Computed values

ωB97X-D3(BJ) gives the gas-phase oxidative addition Rh(C2H4)Cp + SiH2Cl2 → Rh(SiH2Cl)(C2H4)CpCl a net atomic charge of Rh in the product from Hirshfeld population analysis of 0.33 e.
ωB97X-D3(BJ) predicts that the gas-phase oxidative addition of H2O to RhCl(PF3) to form RhH(OH)Cl(PF3) (remark: a species has a lower, rearranged form) has a net atomic charge of Rh in the product from Hirshfeld population analysis of 0.39 e.
ωB97X-D3(BJ) gives the vapor-phase reaction between the acetylacetonato complex Rh(acac) and H2O yielding RhH(acac)(OH) (acac: acetylacetonate) a net atomic charge of Rh in the product from Hirshfeld population analysis of 0.49 e.
ωB97X-D3(BJ) gives the gas-phase oxidative addition of H2O to RhCl(CO)2 to form RhH(OH)Cl(CO)2 a net atomic charge of Rh in the product from Hirshfeld population analysis of 0.40 e.
ωB97X-D3(BJ) predicts that the gas-phase oxidative addition RhCp + CH4 → RhH(CH3)Cp has a net atomic charge of Rh in the product from Hirshfeld population analysis of 0.32 e.
ωB97X-D3(BJ) gives the gas-phase insertion RhCl(CO)2 + SiF2 → Rh(SiClF2)(CO)2 a net atomic charge of Rh in the product from Hirshfeld population analysis of 0.10 e and a net atomic charge of Si in the product from Hirshfeld population analysis of 0.32 e.
ωB97X-D3(BJ) gives the gas-phase oxidative addition Rh(EtCp)(CO) + NH3 → RhH(EtCp)(NH2)(CO) a net atomic charge of Rh in the product from Hirshfeld population analysis of 0.36 e.
ωB97X-D3(BJ) predicts that the gas-phase oxidative addition Rh(acac) + SiH2Cl2 → Rh(SiH2Cl)(acac)Cl (acac: acetylacetonate) has a net atomic charge of Rh in the product from Hirshfeld population analysis of 0.31 e.
ωB97X-D3(BJ) predicts that the gas-phase oxidative addition Rh(C2H4)2(acac) + HCl → RhH(C2H4)2(acac)Cl (acac: acetylacetonate) has a net atomic charge of Rh in the product from Hirshfeld population analysis of 0.42 e.
ωB97X-D3(BJ) predicts that the gas-phase oxidative addition RhCp + NH3 → RhH(NH2)Cp has a net atomic charge of Rh in the product from Hirshfeld population analysis of 0.29 e.
ωB97X-D3(BJ) gives the gas-phase oxidative addition Rh(EtCp) + HCl → RhH(EtCp)Cl a net atomic charge of Rh in the product from Hirshfeld population analysis of 0.31 e.
ωB97X-D3(BJ) predicts that the gas-phase oxidative addition of SiH2Cl2 to [Rh(acac)(cod)] to give [RhH(SiHCl2)(acac)(cod)] (acac: acetylacetonate, cod: 1,5-cyclooctadiene) has a net atomic charge of Rh in the product from Hirshfeld population analysis of 0.31 e.
ωB97X-D3(BJ) gives the gas-phase oxidative addition RhCp + SiH2Cl2 → RhH(SiHCl2)Cp a net atomic charge of Rh in the product from Hirshfeld population analysis of 0.18 e.
ωB97X-D3(BJ) gives the gas-phase oxidative addition Rh(EtCp) + Si2H6 → Rh(EtCp)(SiH3)2 (remark: a species has a lower, rearranged form) a net atomic charge of Rh in the product from Hirshfeld population analysis of 0.23 e.